Computed values

Measurements on CuAlS2 (chalcopyrite, I-42d) find a density of 3.47 g/cm³. According to r2SCAN, CuAlS2 in P3m1 has an a of 3.733 Å, a c-axis lattice parameter of 6.141 Å, a density of 3.464 g/cc, a mean nearest-neighbor separation of 2.226 Å and an average bond length from S to its 4 closest atoms of 2.295 Å.
As measured, unstrained BaTa2O6 (hexagonal, P6/mmm) has a density of 7.65 g/cm³ (experimental density). At the r2SCAN level, BaTa2O6 in P-31m (-1.5% biaxial strain in the (11-20) plane) shows an a of 5.308 Å, a c-axis lattice parameter of 5.596 Å, a density of 7.141 g/cc, a mean nearest-neighbor separation of 2.061 Å, a min. Ta–1NN distance of 1.981 Å and a longest Ta–X distance (X = first-shell neighbor) of 1.994 Å.
According to r2SCAN, monoclinic F2SeTeY2 in C2/m (+0.5% biaxial strain in the (010) plane) has an a of 19.05 Å, a b-axis length of 4.085 Å, a c-axis lattice parameter of 7.142 Å, a density of 5.094 g/cc, a mean nearest-neighbor separation of 2.638 Å and a min. Y–1NN distance of 2.359 Å.
According to r2SCAN, cubic AlB3N4 in P-43m (-1.5% uniaxial strain along [111]) has an a of 3.810 Å, a density of 3.467 g/cc, a mean nearest-neighbor separation of 1.619 Å, a min. N–1NN distance of 1.596 Å, a longest N–X distance (X = first-shell neighbor) of 1.771 Å and an average transverse strain of 0.221 %.
As measured, HfO2 (phase not stated) has a density of 10.2 g/cm³. According to r2SCAN, tetragonal hafnium oxide in P4_2/nmc has an a of 3.561 Å, a c-axis lattice parameter of 5.173 Å, a density of 10.66 g/cc, a mean nearest-neighbor separation of 2.051 Å, a min. Hf–1NN distance of 2.051 Å and a longest Hf–X distance (X = first-shell neighbor) of 2.051 Å.
According to r2SCAN, orthorhombic CaIr2Zr2 in Fmmm has an a of 6.380 Å, a b-axis length of 6.381 Å, a c-axis lattice parameter of 11.01 Å, a density of 8.992 g/cc, a mean nearest-neighbor separation of 2.790 Å and an average bond length from Zr to its 4 closest atoms of 2.694 Å.
According to r2SCAN, cubic Hf2MoPt in Fm-3m has an a of 6.579 Å, a density of 15.12 g/cc and a mean nearest-neighbor separation of 2.849 Å.
At the r2SCAN+D3(BJ) level, BSe in R-3m (at 1.5 GPa) shows an a of 3.238 Å, a c-axis lattice parameter of 20.58 Å, a density of 4.788 g/cc, a mean nearest-neighbor separation of 1.879 Å, a min. B–1NN distance of 1.676 Å and a longest B–X distance (X = first-shell neighbor) of 1.676 Å.
As measured, LaSF (tetragonal PbFCl type, P4/nmm) has a density of 5.54 g/cm³ (298 K, directly measured, not X-ray). At the r2SCAN level, hexagonal lanthanum fluorosulfide in P6_3/mmc shows an a of 4.175 Å, a c-axis lattice parameter of 7.805 Å, a density of 5.355 g/cc, a mean nearest-neighbor separation of 2.641 Å and an average bond length from La to its 3 closest atoms of 2.410 Å.
According to r2SCAN, orthorhombic AlCoRu in Cmcm has an a of 4.218 Å, a b-axis length of 8.695 Å, a c-axis lattice parameter of 4.223 Å, a density of 8.020 g/cc and a mean nearest-neighbor separation of 2.472 Å.
According to r2SCAN+rVV10, rhombohedral Bi2GeSnTe5 in R3m (+1.6% uniaxial strain along [1-100]) has an a of 4.371 Å, a c-axis lattice parameter of 54.65 Å, a density of 6.940 g/cc, a mean nearest-neighbor separation of 3.004 Å, a min. Sn–1NN distance of 2.964 Å and a longest Sn–X distance (X = first-shell neighbor) of 2.982 Å.
According to PBEsol, monoclinic GaInMo2O6 in Pm has an a of 5.327 Å, a b-axis length of 3.180 Å, a c-axis lattice parameter of 7.713 Å, a density of 6.070 g/cc, a mean nearest-neighbor separation of 1.975 Å and a conventional unit-cell parameter β of 98.35 degrees.
According to HSE06, rhombohedral Pb3SSnTe3 in R3m (-2% uniaxial strain along [0001]) has an a of 4.505 Å, a c-axis lattice parameter of 43.17 Å, a density of 7.583 g/cc, a mean nearest-neighbor separation of 3.126 Å, a min. Te–1NN distance of 3.156 Å and a longest Te–X distance (X = first-shell neighbor) of 3.250 Å.
At the r2SCAN+D3(BJ) level, Sr2H4SeS3 in Cm (-3% uniaxial strain along [001]) shows an a of 14.34 Å, a b-axis length of 4.758 Å, a c-axis lattice parameter of 7.847 Å, a density of 2.653 g/cc, a mean nearest-neighbor separation of 1.694 Å and a min. S–1NN distance of 1.341 Å.
According to PBEsol, monoclinic Ag4InSb4Sn3 in Pm has an a of 6.911 Å, a b-axis length of 5.736 Å, a c-axis lattice parameter of 7.000 Å, a density of 8.315 g/cc, a mean nearest-neighbor separation of 2.935 Å and a conventional unit-cell parameter β of 90.25 degrees.
According to r2SCAN, TiFeCoGa in F-43m has an a of 5.758 Å, a density of 8.086 g/cc and a mean nearest-neighbor separation of 2.493 Å.